Simulation summary

gas-phase reaction Ir(hfac)(CO) + CH3OH → IrH(CH3O)(hfac)(CO), hfac: hexafluoroacetylacetonate by ωB97X-D3(BJ) -> Hirshfeld charge on the Ir in the product 0.32 e